DFT results

KNaZn3O4 (Cm), +2.25% biaxial strain in the (001) plane by GGA-PBEsol → volume 13.6 Å³/atom
spinel N<sub>4</sub>Si<sub>3</sub>, +1.6% axial strain in the [110] direction by r2SCAN0 → calculated smallest direct gap 5.638 eV [measured: unstrained N4Si3 (γ, spinel, Fd-3m): band gap = 5.05 eV]
cubic Ba<sub>2</sub>IrN<sub>6</sub> (Fm-3m, #225) by GGA-PBEsol → formation energy 1.04 eV/atom
MgLa2 (I4/mmm), at 3 GPa by BEEF-vdW → density of states within about 0.2 eV of the Fermi level 1.216 states/eV per atom, mean Fermi velocity 3.310 10⁵ m/s